DFT results

compound, system, method, remark, log10 of the rate constant of crossing the barrier in s⁻¹ (1100 °C), log10 of the rate constant of crossing the barrier in s⁻¹ (1350 °C), log10 of the rate constant of crossing the barrier in s⁻¹ (1600 °C)
otherwise H-terminated 4H-SiC(0001) with bilayer steps, "reaction NH2* → NH* + H* (decomposition of an adsorbed fragment; the group's H moves to a surface C atom that is two bonds from its site) at two neighbouring atoms of a step's edge (C-NH2 and bare C), surface supercell of 2.62 nm²", transition-state theory on HSE06-D3(BJ)//r2SCAN+rVV10 with a CCSD(T) cluster correction, r2SCAN+rVV10 missed its lab check on barriers; the reference surface relaxed to a lower form, 8.0, 8.8, 9.4